Calculated properties

BaCuSn3 (space group I4mm) by GGA-PBEsol -> bulk modulus 56 GPa
Eu2Co4AsP3 (space group Amm2) by PET-OMat-S (machine-learned potential) (remark: doubtful: it relaxed to a cell whose proportions differ from the given one's by over 8%) -> bulk modulus 65 GPa
Hf2Ti2CN3 (space group Pmm2) by PET-OMat-S (machine-learned potential) -> bulk modulus 254 GPa
NbAuAl (space group P63/mmc) by GGA-PBEsol -> bulk modulus 172 GPa
Ca2HfZrSbP3 (space group Pm) by PET-MAD-S 1.6 (machine-learned potential) -> bulk modulus 76 GPa
NbAl7 (space group Fm-3m) by GGA-PBEsol -> bulk modulus 106 GPa
BeAg2HfTe3Se (space group P1) by PET-OMAD-S (machine-learned potential) -> bulk modulus 50 GPa
Zr2AgZn (space group Pmm2) by GGA-PBEsol -> bulk modulus 112 GPa
SrZnInGe2 (space group Imm2) by GGA-PBEsol -> bulk modulus 56 GPa
K4H4TeSSe2 (space group Cm) by GGA-PBEsol -> bulk modulus 13 GPa
NaTlS (space group P3m1) by HSE -> bulk modulus 10 GPa
In3AlAsSb3 (space group R3m) by MACE-MPA-0 (machine-learned potential) -> bulk modulus 45 GPa
HfMoCu (space group P4/nmm) by GGA-PBEsol -> bulk modulus 180 GPa
Y2NiZnC (space group P4/mmm) by HSE -> bulk modulus 101 GPa
LiHfIrSn (space group F-43m) by PET-OMAD-S (machine-learned potential) -> bulk modulus 145 GPa
ZrRuCoGa (space group F-43m) by HSE -> bulk modulus 201 GPa